## orthorhombic ScIrGe (Pnma, #62)
DFT (r2SCAN) results
4p orbital population per Ge atom (occupied states): 3.1
centroid of the occupied Ge 4p PDOS (EF = 0): -3.93 eV

## TaV4Mo5 (P4/mmm)
DFT (r2SCAN) results
5d orbital population per Ta atom (occupied states): 3.9
centroid of the occupied Ta 5d PDOS (EF = 0): -2.28 eV
3d orbital population per V atom (occupied states): 3.9
centroid of the occupied V 3d PDOS (EF = 0): -1.56 eV
4d orbital population per Mo atom (occupied states): 5.4
centroid of the occupied Mo 4d PDOS (EF = 0): -2.11 eV

## orthorhombic Nb3Co5 (Cmmm, #65)
DFT (r2SCAN) results
4d orbital population per Nb atom (occupied states): 4.4
centroid of the occupied Nb 4d PDOS (EF = 0): -2.87 eV
3d orbital population per Co atom (occupied states): 7.7
centroid of the occupied Co 3d PDOS (EF = 0): -2.58 eV

## GaBi (Cmcm)
r2SCAN+rVV10 results
4s orbital population per Ga atom (occupied states): 1.3
centroid of the occupied Ga 4s PDOS (EF = 0): -5.61 eV
4p orbital population per Ga atom (occupied states): 1.9
centroid of the occupied Ga 4p PDOS (EF = 0): -3.96 eV
6s orbital population per Bi atom (occupied states): 1.8
centroid of the occupied Bi 6s PDOS (EF = 0): -10.79 eV